Simulation summary

compound, symmetry, case, theory, result
WRuIrCo, Pmmm, +1.5% uniaxial strain along [100], DFT-r2SCAN, density of states within about 0.2 eV of the Fermi level 0.491 states/eV per atom; mean Fermi velocity 4.949 10⁵ m/s
Al2GaIn2P5, "R3m, rhombohedral", -, DFT-PBEsol, hole mass (harmonic mean over directions) 0.255 m_e; shear modulus (Hill average) 39.95 GPa; Young's modulus (Hill average) 102.2 GPa; elastic constant C11 137.3 GPa; elastic constant C12 50.01 GPa